Computed values

crystal, symmetry, theory, remark, formation enthalpy [eV atom⁻¹]
Sc3Se2S, "Immm, #71", MACE-MPA-0 (machine-learned potential), -, -1.69
Sc2Pt10SiGe, "I4/mmm, #139", r²SCAN, -, -0.95
Au5Cu2, "C2/c, #15", HSE, doubtful: it includes the strain energy of another functional's geometry, -0.03
Ac4Cu4O4SeS3, "I4mm, #107", GGA-PBEsol, -, -2.08
Sc4PtCu2Al, "R-3m, #166", HSE, doubtful: it includes the strain energy of another functional's geometry, -0.67
Ir2Pt, "Cmcm, #63", r²SCAN, -, 0.08
CuIn2Sb2, "P21/c, #14", GGA-PBEsol, -, 0.02
CsMo3S3, "P63/m, #176", PET-MAD-S 1.6+D3(BJ) (machine-learned potential), -, -1.01
chalcopyrite GaAlAs2, -, HSE, -, -0.54
La2Pd4Zn3Hg, "C222, #21", r²SCAN, -, -0.63
Hf2Mo2C3Si, "P3m1, #156", PET-OMat-S (machine-learned potential), -, -0.51
Ca3IrSn3, "C2/m, #12", r²SCAN, -, -0.71